DFT results

β-trisilicon tetranitride (under an applied pressure of 3 GPa) was studied in DFT (PBE), where its hole mass (harmonic mean over directions) equals 1.040 m_e.
Within mBJ, SnGeSi₂O₈ [Pmmm] is found to have a hole mass (harmonic mean over directions) of 1.931 m_e.
Within DFT (PBEsol), ordered Ge₀.₅Si₀.₅O₂ [P3̄m1] (remark: doubtful) is found to have a hole mass (harmonic mean over directions) of 1.926 m_e.
cubic scandium(III) oxide was studied in DFT (PBE) (remark: doubtful), where its hole mass (harmonic mean over directions) equals 1.655 m_e.